Computed values

crystal	symmetry	functional	superconducting Tc (mu* = 0.10) [K]	superconducting Tc (mu* = 0.16) [K]
tetragonal RhSi2V5	P-4m2	r2SCAN meta-GGA	6.1	2.4